First-principles data

Formula	Symmetry	System	Method	Remark	Result
amorphous oxide with a metal composition of In:Ga:Zn = 2:2:1	-	In atom (bonded to 6 O at 2.13 to 2.35 Å), quenched structure 3, no defects	HSE06 on r2SCAN geometries	such values missed their lab check, which had only other elements; a learned potential made the glass	quadrupole coupling C_Q of ¹¹⁵In 143 MHz
a 3-layer stack of WSe2 in AbA BcB CaC stacking	-	sites lettered from the bottom, anions in capitals, doped by two symmetric gates, carriers at 300 K, atoms held fixed, steps are vacuum above minus below, each extrapolated to the plane midway between the outermost atoms	rev-vdW-DF2 with spin-orbit coupling	the same calculation in r2SCAN+rVV10 missed its lab check	electrostatic potential step with 3×10¹³ holes per cm² -20.5 mV; electrostatic potential step with 1×10¹³ holes per cm² -46.7 mV; electrostatic potential step with 0.3×10¹³ holes per cm² -79.3 mV; electrostatic potential step with no carriers -105.9 mV; electrostatic potential step with 0.3×10¹³ electrons per cm² -94.8 mV; electrostatic potential step with 1×10¹³ electrons per cm² -72.4 mV
NiCl2 (10-14)	-	reaction Ni* + Cl* + HBr(g) → NiBr* + HCl(g) at a top Ni atom (originally bonded to 5 Cl), 1.44 nm² supercell	ωB97M-V//r2SCAN+rVV10	not checked against measurements	reaction energy of the ligand's uptake -0.13 eV
aqueous [Ta(C4H5NO4)(OH)3]	-	octahedral, singlet, ligand bound by 1 amine N and 2 carboxyl O; ligand, in any protonation state: L-aspartate	B3LYP-D4/C-PCM with 12 explicit outer waters	-	mean bond length from Ta to the ligand's carboxyl O 2.087 Å; mean bond length from Ta to the ligand's amine N 2.287 Å; mean bond length from Ta to hydroxide 1.911 Å; number of hydrogen bonds donated to the outer waters 5; number of hydrogen bonds accepted from the outer waters 5
the gas-phase ion-pair formation e⁻ + RhCp(CO)(PF3) → RhCp(PF3)⁻ + CO⁺ + e⁻	-	-	B2GP-PLYP-D3(BJ)//ωB97X-D3(BJ)	not checked against measurements	thermochemical threshold energy at 0 K 14.84 eV
amorphous oxide with a metal composition of In:Ga:Zn = 2:1:3	-	In atom (bonded to 5 O; 3.52 Å from the defect) at an O vacancy (charge +2; the missing O was bonded to 2 In and 2 Zn; nearest metals Zn at 2.5 Å, Zn at 2.5 Å, In at 2.5 Å, In at 3.0 Å and Zn at 3.1 Å)	LAK on r2SCAN geometries	such values missed their lab check, which had only other elements; a learned potential made the glass	quadrupole coupling C_Q of ¹¹⁵In -158 MHz
Ru(CH2CHCHCH)* → Ru* + CH2CHCHCH* on the Ru(10-15) surface	-	-	RPBE//rev-vdW-DF2	the top lies below the separated reactants or products	activation barrier from the adsorbed reactant 0.64 eV
gas-phase abstraction Ru(dmbd)(CO)3 + OH → Ru(CH3C(CH2)C(CH2)CH2)(CO)3 + H2O	-	dmbd: 2,3-dimethylbutadiene	transition-state theory with Eckart tunneling on ωB97M-V//ωB97X-D3(BJ)	not checked against measurements	log10 of the rate constant in cm³ molecule⁻¹ s⁻¹ (100 °C, high-pressure limit) -13.1; log10 of the rate constant in cm³ molecule⁻¹ s⁻¹ (200 °C, high-pressure limit) -13.1; log10 of the rate constant in cm³ molecule⁻¹ s⁻¹ (300 °C, high-pressure limit) -13.0; log10 of the rate constant in cm³ molecule⁻¹ s⁻¹ (400 °C, high-pressure limit) -12.9
amorphous oxide with a metal composition of In:Ga:Zn = 4:1:1	-	O atom (bonded to 2 In, 1 Ga and 1 Zn; 3.68 Å from the defect) at an O vacancy holding one H (charge +1; as H on metal; the missing O was bonded to 4 In; nearest metals In at 2.0 Å, In at 2.3 Å, In at 2.6 Å, In at 2.6 Å and In at 3.5 Å)	r2SCAN meta-GGA	not checked against measurements; a learned potential made the glass; without the cell's charged background, about 0.2 eV higher per unit of positive charge; with the core hole its sign may differ	initial-state O 1s binding-energy shift (relative to its element's mean in the defect-free film) 0.19 eV; initial-state O 1s binding-energy shift (relative to the same atom without the defect) 0.07 eV
TiN (221)	Fm-3m, cubic	off-axis (111) (N termination), non-reconstructed, step termination of second-lowest PBEsol energy at midpoint μ, min. coordination 2 at N, nitrogen surplus of 0.33 atoms/period after accounting for bulk and terraces	LDA on rescaled PBEsol geometries	not checked against measurements; may include a rearrangement that the flat terrace's cell can't make	surface energy (chemical potentials midway between the pure elements' limits) 5.50 J/m²
diamond cubic Si	-	Ga_Si-Pt_Si, total magnetic moment 0 μB for q = +1 and 1 μB for q = 0	r2SCAN meta-GGA	from an extrapolated curve; such barriers missed their lab check, and real ones can be far lower	classical capture barrier from the configuration-coordinate curves (electron capture at charge +1) 1.17 eV
hexagonal GaN	-	O_N-P_N, charge state +1	r2SCAN meta-GGA	such values missed their lab check	initial-state N 1s binding-energy shift from the perfect crystal (mean over 2 atoms 3.5 Å from the defect's centre) 0.52 eV; initial-state N 1s binding-energy shift from the perfect crystal (one atom 3.9 Å from the defect's centre) 0.54 eV; initial-state N 1s binding-energy shift from the perfect crystal (mean over 2 atoms 4.2 Å from the defect's centre) 0.46 eV; initial-state N 1s binding-energy shift from the perfect crystal (mean over 2 atoms 4.5 Å from the defect's centre) 0.46 eV